Formula  Case  Method  Remark  Energy of adsorption before the reaction step (negative if bound) [eV]  Reaction energy relative to the separated reactants [eV]
(2×1) Si(100) with H on every dimer atom, one each  etch step H2O2(g) → H2O (near the surface, with no covalent bond to it) + O (on the site's own Ge and its neighbour Si), with the surface's Ge-Si (the named bond) parted (the first reaction of H2O2 near the Ge-Si dimer bond of (*Si)2(*SiH)GeH; Ge in place of the reacting Si atom), 1.18 nm² supercell  r2SCAN+rVV10  not checked against measurements  -0.24  -4.69